Computed values

Formula & Space group & Case & Functional & Remark & E$_{form}$ [eV] \\
\hline
Cd$_{6}$SSe$_{2}$Te$_{3}$ & Pmm2, no. 25 & neutral interstitial S ($\mathrm{S_{i}}$), 24-atom host supercell, chemical potentials taken from the elemental phases & PBEsol & - & 0.77 \\
PtS$_{5}$SeSn$_{2}$ & - & neutral vacancy on the Sn sublattice ($\mathrm{V_{Sn}}$) (next to 5 S and 1 Se) in a sheet, 27-atom host supercell, chemical potentials taken from the elemental phases & r²SCAN & - & 4.20 \\
Cd$_{3}$S$_{2}$Te$_{2}$Zn & Pmm2, no. 25 & neutral vacancy on the S sublattice ($\mathrm{V_{S}}$) (next to 4 Cd), 32-atom host supercell, chemical potentials taken from the elemental phases & HSE06 & doubtful: it includes the strain energy of another functional's geometry & 2.91 \\
CNi$_{6}$Zn$_{2}$ & Fm-3m, no. 225 & neutral vacancy on the Ni sublattice ($\mathrm{V_{Ni}}$), 36-atom host supercell, chemical potentials taken from the elemental phases & r²SCAN & - & 1.60 \\